Calculated properties

Rb2MgTe2 (Ibam) by r2SCAN+rVV10 (remark: without LO-TO splitting) -> top optical phonon 287 cm⁻¹
VCoSi (F-43m) by r²SCAN (remark: without LO-TO splitting) -> top optical phonon 373 cm⁻¹